According to hybrid DFT (HSE06), orthorhombic InS (#58) has a calculated band gap of 1.85 eV. As measured, it has a band gap of 2.07 eV (β, orthorhombic, indirect). According to phonons alone in PBEsol, at 300 K, Ti3BeB5 (R32) has a mean free path of electrons at 300 K of 19.3 nm. At the DFT (r2SCAN) level, CaLa2Si2S2 (R-3m) shows a phonon-limited resistivity at 300 K along the best direction of 20.64 μΩ cm. At the r2SCAN+rVV10 level, orthorhombic HOF (#19) shows a density of 2.23 g/cm³, an energy above competing phases of 666 meV/atom and a cohesive energy of 2.47 eV/atom.